Calculated properties

Task: estimate the r2SCAN+rVV10 with HSE06 band edges result for a V_As center in wurtzite indium monoarsenide (space group P63mc) (growth conditions giving the lowest defect formation energy).
Answer: defect formation energy at the valence band maximum (q = +3) 1.97 eV, defect formation energy at the valence band maximum (q = +2) 2.13 eV, defect formation energy at the valence band maximum (q = +1) 1.57 eV, defect formation energy at the valence band maximum (q = 0) 2.04 eV and defect formation energy at the valence band maximum (q = -1) 2.64 eV

Task: estimate the r2SCAN with HSE06 band edges result for Si on N's site in Li3BN2 (space group P21/c) (site 4e at 0.49 0.2 0.13, in the growth that favours it most) (remark: further charges may be stable).
Answer: ΔH_f (E_F = E_VBM + E_g/2) 3.42 eV

Q: What does r2SCAN+rVV10 give for ZrTeS4 (space group C2/m)?
A: The calculated lowest direct bandgap is 1.07 eV and the calculated E_gap with SO coupling is 0.97 eV.

Q: What does HSE06 give for a (100)-oriented surface of BaSi(PO4)2 (space group C2/m) (O-terminated, with O beneath, from the bulk band edges)?
A: The conduction band minimum below the vacuum level is 2.72 eV.

Task: estimate the CCSD(T) embedded in RPA+ result for Pt_i migration in zinc blende indium monophosphide (q=0) (remark: The region's orbitals weren't clearly set apart from the rest in both structures, so the two regions may not be alike).
Answer: migration energy for three-dimensional diffusion 0.87 eV

Q: What does DD-RSH-CAM give for Al on Si's site in Ca4Al2Si2O11 (space group C2) (remark: further charges may be stable)?
A: The trap level E_t − E_v (+1/-1) is 1.77 eV and the trap depth E_c − E_t (+1/-1) is 6.61 eV.

Task: estimate the r2SCAN result for a V_In⁰ center in L21 Pd2TiIn (under indium-rich conditions).
Answer: defect formation enthalpy ΔH_f 1.89 eV

Q: What does r2SCAN give for a random solid solution of Mn0.25V0.75B2 (space group P6/mmm)?
A: The average nearest-neighbor distance d(V–B) is 2.30 Å and the average nearest-neighbor distance d(Mn–B) is 2.30 Å.

Q: What does r2SCAN give for a (001)-oriented surface of β-zinc(II) oxalate (O-terminated, with O and C beneath, from the bulk band edges)?
A: The VBM depth below vacuum is 7.83 eV.

Task: estimate the r2SCAN result for a (01-12)-oriented surface of Li3LaAs2 (space group P-3m1) (As-terminated, with Li beneath).
Answer: surface energy 0.71 J/m²

Task: estimate the r2SCAN with HSE06 band edges result for a H_i center in chalcopyrite silver aluminium diselenide (space group I-42d) (remark: further charges may be stable).
Answer: trap level E_t − E_v (+1/-1) 1.41 eV and trap depth E_c − E_t (+1/-1) 0.90 eV

Task: estimate the r2SCAN result for the (10-11) surface of ReBe2 (space group P63/mmc) (ending in half a plane of Re over 2 Be and, on the other side, ending in half a plane of Re over ReBe).
Answer: surface energy γ̄ (mean of top and bottom surfaces) 3.41 J/m² and mean direction-averaged surface stress (tensile positive) 1.9 N/m